DFT results

SiHCl_ad → SiCl_ad + H_ad on IrSi (011) (Si-terminated, axes b < a < c) / r²SCAN+rVV10//rev-vdW-DF2 (remark: the same calculation in rev-vdW-DF2 missed its lab check; the saddle has no imaginary mode on a rigid slab) / activation energy from the adsorbed reactant 0.38 eV
monoclinic ZrO2, Zr vacancy (VZr), charge -3, spin 1/2, about C1 symmetry, nucleus: Zr with 7 O at 2.04 to 2.29 Å, 2.06 Å from the atom with the most spin / HSE06 (remark: this charge is never the stable one; the isotropic part is numerically unsure by about 3 MHz; the isotropic part lacks core polarization) / ⁹¹Zr isotropic hyperfine coupling constant 11.3 MHz
elementary step SiH2N(CH3)2* + * → SiHN(CH3)2* + H* on tetragonal WSi2(112) with Si termination / rev-vdW-DF2 (remark: not checked against measurements; the surface itself rearranges) / reaction energy relative to isolated adsorbed species, without coadsorbate interactions -0.09 eV
gas-phase ion-pair formation e⁻ + InMe(NH2) → In(NH2)⁺ + CH3⁻ + e⁻ / r²SCAN-D4//ωB97X-D3(BJ) (remark: not checked against measurements) / E_th (thermochemical, 0 K) 8.74 eV
amorphous InGaZnO4 quenched at 3 K/ps, O atom (bonded to 1 In, 1 Ga and 2 Zn at 1.87 to 2.27 Å), no defects, quench #3 / HSE06 on r²SCAN geometries (remark: such values missed their lab check; a learned potential made the glass) / ¹⁷O C_Q 2.30 MHz
tetragonal (P42/nmc) HfO2 with Si on 6.25% of the cation sites, stress-free, one quasi-random Hf30Si2O64 cell / PBEsol (remark: not checked against measurements; the tetragonal cell is distorted, and is tetragonal only on average; the cell is held, and may deform if free) / direction-averaged optical permittivity 5.05
non-polar orthorhombic HfO2 (space group Pbcn) co-doped with 3.12 cat.% Gd and 3.12 cat.% Nb, fully relaxed, single Hf30GdNbO64 SQS / PBEsol (remark: not checked against measurements) / min(a_pc, b_pc, c_pc) 4.918 Å / middle pseudocubic lattice parameter 5.204 Å / largest pseudocubic lattice parameter 5.717 Å
the reaction HF* → F* + H* on Si-terminated C49-TiSi2(021) (axes a < c < b) / optB88-vdW//rev-vdW-DF2 (remark: not checked against measurements) / reaction energy relative to isolated adsorbed species, without coadsorbate interactions -1.52 eV
α-cristobalite SiO2(101) slab terminated with chlorine at 4.9 atoms/nm², reaction HfCl4 → HfCl3* + Cl* (opening one of the surface's Si-O bonds), 1.63 nm² periodic slab model / ωB97M-V//r²SCAN+rVV10 (remark: not checked against measurements) / ΔE, separated reactants → adsorbed products 1.40 eV
cubic magnesium oxide MgO [Fm-3m, No. 225], Ni dopant on a Mg site (NiMg), q = +2, defect density 1×10²⁰ cm⁻³, without phonon-carrier scattering / PBEsol (partly with r²SCAN force constants) + T-matrix and Boltzmann transport (remark: the same calculation in r2SCAN missed its lab check on dopants that give free carriers; the defect's scattering is probably a little low) / mean defect scattering rate of 2 THz phonons 0.29 ns⁻¹ / mean defect scattering rate of 3 THz phonons 1.7 ns⁻¹ / mean defect scattering rate of 4 THz phonons 8.3 ns⁻¹ / mean defect scattering rate of 6 THz phonons 92 ns⁻¹ / mean defect scattering rate of 8 THz phonons 94 ns⁻¹ / mean defect scattering rate of 12 THz phonons 150 ns⁻¹
wurtzite CdS, N dopant on a S site (NS) / HSE06 (remark: this charge state isn't settled) / r_min(N–S), charge state q = +3 1.58 Å / displacement of N from the lattice site in charge state +3 2.49 Å / r_min(N–Cd), charge state q = 0 2.24 Å / displacement of N from the lattice site in charge state 0 0.09 Å
Rh(111) clean surface, reaction Cl* + H* → HCl (ligand's removal by adsorbed hydrogen; following HCl → Cl* + H*), 0.99 nm² simulation cell / RPBE//r²SCAN+rVV10 (remark: not checked against measurements; its electronic state is in doubt; r2SCAN+rVV10's magnetism here may be an artefact) / ΔE‡ 1.27 eV / activation energy of the reverse reaction starting from an intermediate 0.01 eV / overall activation energy, largest rise from any state to a later one, with desorption included 1.27 eV
interstitial H at the interfaces of Si3N4 on both polar surfaces of GaN, a-Si3N4 on N-face GaN(000-1), interface 2, 2.5 Å into the Si3N4, q = +1: bonded to 1 N, q = -1: bonded to 1 Si / HSE06 (remark: one site in one model; the H stays a proton, with its electrons on the stack's own atoms; this method missed its lab check) / isotropic Si-29 hyperfine coupling constant of the atom with the largest spin density, charge state 0 -1005.5 MHz
S at the Σ13 (431)[-111] symmetric tilt grain boundary in bcc Mo, 0.99 solute atoms per nm² / RPBE (remark: the same calculation in r2SCAN missed its lab check) / min. E_seg, E(most stable segregation site) − E(most stable site in bulk Mo) -1.83 eV
dissociation of adsorbed CH2CO into adsorbed CH2C and O on Pt(111) / rev-vdW-DF2 / transition-state C–O bond length for the bond being broken 1.92 Å / ν‡ (magnitude of the imaginary frequency, fixed slab) 436 1/cm / net Bader charge of the adsorbate at the transition state -0.60 e / ZPE correction to the forward barrier -0.06 eV
gaseous OsOF2, name: difluorooxoosmium / ωB97X-D3(BJ) / Hirshfeld atomic charge of Os 0.56 e / Hirshfeld atomic charge of O -0.17 e / q_Hirshfeld per F atom -0.20 e
a free-standing (011) film of 8 cation layers cut from polar orthorhombic (Pca21) Hf0.5Zr0.5O2, polar axis c, Hf and Zr in alternate planes, at -1.5% biaxial strain, with 1 × (OH⁻ added on the positive face and H⁺ added on the negative face) per 36 Å² cell / r²SCAN+rVV10 (remark: not checked against measurements) / cation-plane spacing d(7–8), numbered inwards from the face at the positive end of the polarisation 1.655 Å
anatase TiO2 with 2 Sb for Ti and 2 N for O in 8 formula units, lowest arrangement found, stress-free, space group Pmm2, the ideal anatase cell's axes a ≤ b / r²SCAN+rVV10 (remark: not checked against measurements; functionals disagree on whether it's polar; the cell is polar, so this may be a frozen ferroelectric's response; includes local shifts around the defects) / point-charge polarization with formal ionic charges 8.1 μC cm⁻²
gaseous GaCl2(StBu), name: (tert-butanethiolato)dichlorogallium / ωB97M-V without VV10//ωB97X-D3(BJ) (remark: not checked against measurements) / mean static electronic polarisability 19.0 Å³
an O vacancy near the interface of amorphous HfO2 on amorphous SiO2, 1.5 Å into the amorphous SiO2 from interface 1, total charge +2, reaction: H in the O vacancy + H on a nearby anion → the vacancy + H2 / r2SCAN (remark: one path at one site in one model; more than one step, with one saddle converged; not checked against measurements) / energy of the transition state relative to the final state 1.36 eV
aqueous reaction of H3PO4 with Si(NH2)3–NHSi(OH)3 (a molecular model of silicon nitride) to cleave the Si–N linkage, 3 additional explicit waters, etchant concentration 1 mol/L, associative mechanism, alternative to the lowest-energy path located / ωB97M-V/C-PCM//B3LYP-D4 (remark: this method missed its lab check; ωB97M-V's Si-N barriers are far below those from measured etch rates) / activation free energy at 25 °C (largest rise from the reactants or any earlier minimum) 63.6 kJ/mol
gas-phase reaction Te(OEt)2 → Te(OH)(OEt) + C2H4 / transition-state theory on PBE0-D3(BJ) (remark: not checked against measurements) / log10 of the high-pressure-limit rate constant in s⁻¹ at 200 °C -12.2 / log10 of the high-pressure-limit rate constant in s⁻¹ at 300 °C -7.6 / log10 of the high-pressure-limit rate constant in s⁻¹ at 400 °C -4.3
clean W(110) surface, Ta atom (in Cl4Ta; bonded to 4 Cl, and to 4 W of the surface) of reacted TaCl5 (split into Cl4Ta (on W) and Cl (on W)), 0.88 nm⁻² coverage / r²SCAN ΔSCF on r²SCAN+rVV10 geometries (remark: not checked against measurements; other products may be lower; less sure for a transition metal in a compound) / ΔBE(Ta 4f7/2) vs. Ta bonded to 5 Cl in gas-phase TaCl5, after adding the work function Φ of the adsorbate-free surface -5.23 eV / initial-state contribution to ΔCEBE(Ta 4f7/2) w.r.t. Ta bonded to 5 Cl in an isolated TaCl5 molecule, with the work function φ of the adsorbate-free slab added -2.16 eV / screening contribution to the Ta 4f7/2 binding energy shift with respect to Ta bound to 5 Cl in gaseous TaCl5, with the work function of the adsorbate-free surface added -3.07 eV
N-covered Al(111) at a coverage of 14.5 N atoms/nm², starting from the clean surface, in-plane supercell area: 0.83 nm2 / r²SCAN+rVV10 (remark: a rebuilt layer, which a real surface needn't reach) / number of back bonds broken in the simulation cell 18